According to r2SCAN+rVV10, a (103) slab of copper indium tin selenide (CuInSnSe4) (space group I-4) (remark: may be polar) has a surface energy per unit area of 0.61 J/m^2. According to r²SCAN, the intermetallic NaAu4Ga2(100) surface (space group P21/c) has a surface energy per unit area of 0.70 J/m^2. According to r²SCAN, glaserite-type Rb3NaRu2O8 has a D_calc of 4.03 g/cm³, a formation energy ΔE_cp relative to the most competing phases of 1 meV/atom and an E_coh of 4.23 eV per atom. At the r2SCAN+rVV10 level, the InAsSe(001) surface (space group Pnma) shows an ionization potential of 5.43 eV.